First-principles data

formula; symmetry; theory; result
CsHf8Zr4N16; R-3m; DFT-PBEsol; "shear modulus 34 GPa; Young's modulus 89 GPa"
monoclinic FeTaO4 (iron(III) tantalate); P2/c, monoclinic; r2SCAN+U; calculated band gap 2.6 eV
trigonal MgCsSiTe3; P-31m, trigonal; r2SCAN+rVV10; "density 4.36 g/cm³; energy above competing phases 2 meV/atom; cohesive energy 3.29 eV/atom"
monoclinic Ba6Hf3O14; C2/m, monoclinic; r2SCAN+rVV10; energy of formation -3.2 eV per atom